Within hybrid DFT (HSE06), an O vacancy near the interface of amorphous HfO2 on amorphous SiO2 (model 2) (2.6 Å into the amorphous HfO2 from interface 1, total charge 0, reaction: the O vacancy + H2 → 2 H on its cations) (remark: one path at one site in one model; not checked against measurements) is found to have an initial-state energy relative to the isolated neutral site and gas-phase H2 of 0.70 eV and an energy of the transition state with respect to the neutral site plus free H2 of 1.32 eV.
a normal Hf–O bond near the HfO2/InP interface on the In-terminated (001) face (3.0 Å into the amorphous HfO2 from interface 1, the upper cation-terminated (001) face of InP against HfO2, total charge 0, reaction: Hf-O + H2 → Hf-H + H-O) was studied in HISS (remark: one path at one site in one model; the bonds that change differ from those named; may include a change elsewhere in the stack; not checked against measurements), where its initial-state energy relative to the isolated neutral site and gas-phase H2 equals 0.43 eV, its energy of the transition state with respect to the neutral site plus free H2 equals 1.02 eV and its ΔE_FS vs. neutral site + H2(g) equals 0.26 eV.
Within hybrid DFT (HSE06), V_O near an interface of the La-doped HfO2/SiO2/Si(001) stack (0.3 Å into the amorphous SiO2 from interface 3, the second interface of SiO2 with HfO2, total charge 0, reaction: the O vacancy + H2 → 2 H on its cations) (remark: one path at one site in one model; not checked against measurements) is found to have an initial-state energy relative to the isolated neutral site and gas-phase H2 of 0.12 eV, an energy of the transition state with respect to the neutral site plus free H2 of 0.28 eV and a ΔE_FS vs. neutral site + H2(g) of -1.05 eV.